Simulation summary

fluorine in-diffusion at Mo(111), 1.9 F nm⁻², initial state: lowest-energy site ≤ 2.15 Å deep, final state: lowest-energy site 2.15–4.3 Å deep by RPBE on rescaled rev-vdW-DF2 geometries (remark: not checked against measurements) => E_a (overall, without ZPE) 0.71 eV
bare (1-102)-oriented α-Al2O3 surface, etch step *OH + *OH → *O + H2O(g) (H2O forming from OH and a neighbouring OH; once the site has reacted with 2 HBr), periodic slab with a lateral area of 1.22 nm² by r²SCAN+rVV10 (remark: not checked against measurements; a higher saddle may lie on the way; includes a rearrangement after desorption; the initial surface may have a lower form) => effective activation energy E_a,eff (largest rise from any state to any subsequent state, desorption included) 3.02 eV
α-cristobalite SiO2(101) slab with 4.9 single Si–OH groups per square nanometer of surface, reaction O-Y(MeCp)2* + H2O → O-Y(MeCp)(OH)* + MeCpH (co-reactant's ligand exchange; following O-H* + Y(MeCp)3 → O-Y(MeCp)2* + MeCpH; the grafted Y is bonded to one O and one OH of the surface), periodic cell with a 1.63 nm² cross section by HSE06-D3(BJ)//r²SCAN+rVV10 with a ωB97M-V cluster correction (remark: r2SCAN+rVV10 missed its lab check on barriers; the path ends above the lowest product, and the step's own rise may be far lower) => overall ΔE‡ including the desorption step (greatest rise from any state to any that follows it) 1.80 eV